First-principles data

According to HSE06@PBE, the (11-20) surface plane of Ga2AlPAs2 (P3m1, No. 156) (4.0 Å film) has a valence band maximum below the vacuum level of 5.9 eV.
At the PET-OMat-S (machine-learned potential) level, ZrTi2V2N5 (Immm, No. 71) shows a formation energy per atom of -1.4 eV atom⁻¹.
At the DFT-PBE level, the (11-20) surface plane of InAlPSb (P3m1, No. 156) (6.4 Å film) shows a valence band maximum below the vacuum level of 4.9 eV.
At the DFT-PBEsol level, a Hg_Ga center in InGaN2 (P3m1, No. 156) (1 in 9) (remark: doubtful) shows a M_tot per cell of 0.321 μ_B and a largest atomic spin magnetic moment of 0.049 μ_B.